We ran HSE06 on r2SCAN+rVV10 geometries on antipolar o-ZrO₂ (Pbca) with 6.25% Y cation substitution compensated by 1.56% vacancies on the O sublattice (clamped to the polar phase's (111) plane at +2% biaxial strain, in its own lowest orientation, one quasi-random Zr30Y2O63 cell) (remark: not checked against measurements) and found that its calculated band gap (counting any defect levels) is 5.1 eV.

When non-resonant production of the fragment ion pair Ti⁻ + NH₃⁺ by electron impact on gaseous Ti(NH₃) is calculated with ωB97M-V//ωB97X-D3(BJ) (remark: not checked against measurements), the thermochemical threshold energy at 0 K is 10.68 eV.

We ran transition-state theory on rev-vdW-DF2//r2SCAN+rVV10 on the reaction [C4H10O3P]H* + Mo(NtBu)2(NMe2)2 → [C4H10O3P]Mo(NtBu)2(NMe2)* + HNMe2 (Mo(NtBu)2(NMe2)2 = bis(tert-butylimido)bis(dimethylamido)molybdenum) at a full inhibitor layer of butylphosphonic acid (bound by BuPO3H2 → PC4H10O3* + ½ H2; 5.4 per nm²), less one molecule per cell, on bare W(110) (1.48 nm² cell, gas at 10 Pa) (remark: not checked against measurements; a product has no bond to the surface, and might desorb; from a constrained structure, not a true saddle; other bonds change too; the reference layer relaxed to a lower form; the top may be a constrained point on the way into the layer; with estimated vibrations) and found that its log10 of the net rate per site in s⁻¹, ignoring competing reactions (150 °C) is -12.0, its log10 of the net rate per site in s⁻¹, ignoring competing reactions (250 °C) is -10.9 and its log10 of the net rate per site in s⁻¹, ignoring competing reactions (350 °C) is -10.2.

When a nearest-neighbor Sn_{Si}–C_{Si} pair in alpha-quartz SiO₂ [P3₂21] (charge 0, C1 symmetry, local vibrational mode: the 3rd highest of 5, in a phonon gap) is calculated with HSE06 at r2SCAN's lattice (remark: its lab check passed, but had no case like this; the structure may be metastable in r2SCAN), the harmonic wavenumber is 1032 cm-1.

We ran ωB97M-V//ωB97X-D3(BJ) on the Re(NH₂) + O⁻ channel of DEA to gaseous ReO(NH₂) (remark: not checked against measurements) and found that its thermochemical threshold energy at 0 K is 5.14 eV.

When the elementary step CH₂OH* + * → HCHO* + H* on Rh(111) is calculated with optB88-vdW//rev-vdW-DF2 (remark: the same calculation in rev-vdW-DF2 missed its lab check), the activation barrier from the adsorbed reactant is 0.75 eV.

We ran r2SCAN+rVV10 on the ligand transfer F* + SiHCl(CH3)2 → Cl* + SiHF(CH3)2, which hands Cl to a top Hf atom (originally bonded to 5 F and 1 O) on a-HfO₂ with an areal fluorine density of 6.7×10¹⁴ cm⁻² (1.19 nm² cell) (remark: one patch of a glass that a learned potential made; the surface is metastable, as it has a lower form) and found that its Bader charge of the reacting Hf atom at the transition state is 2.80 e, its Bader charge of the reacting F atom at the transition state is -0.83 e, its Bader charge of the reacting Si atom at the transition state is 2.93 e and its Bader charge of the reacting Cl atom at the transition state is -0.70 e.

We ran ωB97M-V//PBE0-D3(BJ) on the gas-phase reaction Ru(CO)4(NMe3) → Ru(CO)4 + NMe3 (remark: this method missed its lab check) and found that its bond dissociation enthalpy at 298 K is 103.8 kJ/mol, its Gibbs energy of reaction at 298 K and 1 bar is 48 kJ/mol, its Gibbs energy of reaction at 500 K and 1 bar is 8 kJ/mol and its Gibbs energy of reaction at 700 K and 1 bar is -31 kJ/mol.

We ran RPBE//rev-vdW-DF2 on Zn-precovered Mo(110) (14.3 Zn per nm²) with adsorbed Zn(C₂H₅)₂ (1.12 nm² cell) (remark: the same calculation in rev-vdW-DF2 missed its lab check on clean surfaces; an adsorbed state may be short-lived; it may split as it lands) and found that its change in adsorption energy from the clean surface (positive if weaker) is 0.83 eV.

We ran PBE0-D3(BJ) on gaseous LaCl2(OSiMe3) and found that its La-Cl distance (centre to ligand) is 2.608 Å, its La-O distance (centre to ligand) is 2.088 Å, its intrinsic atomic orbital charge on the central La is 1.24 e and its Bader charge on the central La is 2.13 e.

When off-center N on Si's site in MoSi2 [I4/mmm] is calculated with RPBE (remark: not checked against measurements), the formation energy relative to that of N's most stable site (extreme Mo-rich limit, where a native defect costs no energy) is 0.00 eV, the formation energy relative to that of N's most stable site (extreme Si-rich limit, where a native defect costs no energy) is 3.68 eV and the formation energy relative to that of N's most stable site (chemical potentials midway between their two extremes) is 0.10 eV.

We ran r2SCAN+rVV10 on the reaction Zr-O + HCl → Zr-Cl + H-O of one molecule with one Zr-O bond in ZrO₂ with an amorphous structure (at one 2 Å bond picked for a low transition state, with the attacked Zr bonded to 6 O, and the leaving O to 2 Zr at an angle of 146° to the bond, in the product) (remark: a learned potential made the glass; other bonds change too; the molecule falls apart with next to no barrier; the attacked bond doesn't fully break) and found that its distance from the attacked Zr to the leaving O is 2.38 Å, its distance from the attacked Zr to the molecule's Cl is 2.66 Å, its distance from the molecule's Cl to the transferred H is 2.49 Å and its distance from the leaving O to the transferred H is 0.99 Å.